When a vacancy on the oxygen sublattice complexed with a substitutional lithium impurity at the zinc site in IGZO (InGaZnO₄) in P2/m (row-ordered Ga/Zn, charge state +1, at the O site coordinated by 1 Zn (1.98 Å) and 3 In (2.15–2.17 Å)) is calculated with r²SCAN (remark: such values missed their lab check, which had only other elements), the In 3d XPS binding energy shift from the pristine host (initial-state approximation, one atom 2.8 Å away from the defect center) is 0.67 eV, the initial-state In 3d core-level shift (CLS) in binding energy vs. pristine bulk, mean over 2 atoms 3.1 Å from the defect centre is 0.79 eV, the Zn 2p XPS binding energy shift from the pristine host (initial-state approximation, one atom 3.3 Å away from the defect center) is 0.18 eV, the Ga 2p XPS binding energy shift from the pristine host (initial-state approximation, one atom 3.4 Å away from the defect center) is 0.11 eV, the Ga 2p XPS binding energy shift from the pristine host (initial-state approximation, one atom 3.8 Å away from the defect center) is 0.17 eV and the Zn 2p XPS binding energy shift from the pristine host (initial-state approximation, one atom 3.9 Å away from the defect center) is 0.21 eV.

We ran optB88-vdW//r²SCAN+rVV10 on the reaction OH* + aniline → NHPh* + H2O on methylated amorphous SiO₂ with 2.8 × 10¹⁴ Si-CH₃/cm² and 1.4 × 10¹⁴ OH/cm² (SiOCH model) (A = 1.45 nm² per cell) (remark: not checked against measurements; one patch of a glass that a learned potential made; the slab may have a lower form) and found that its ΔE_rxn (separated reactants → adsorbed products) is -0.39 eV, its reaction energy from the separated reactants to the separated products is 0.06 eV and its energy cost of desorbing the volatile by-product is 0.45 eV.